DFT results

Formula	Case	Theory	Remark	Site-to-site standard deviation of the initial-state Al 2p binding energy shift [eV]
amorphous Al2O3 on (-201) β-Ga2O3	mean line of the regular Al atoms inside the amorphous Al2O3 in a stack	PBEsol on HSE06 geometries	one small model of the interface; the glass has partly ordered; the frozen core made Al's shifts 12% off in test molecules	0.25
amorphous Al2O3 sandwiched between two Pt(111) electrodes	mean line of the regular Al atoms 3 to 5.5 Å from the metal in the amorphous Al2O3 in a stack	PBEsol on r2SCAN geometries	one small model of the interface; the frozen core made Al's shifts 12% off in test molecules	0.40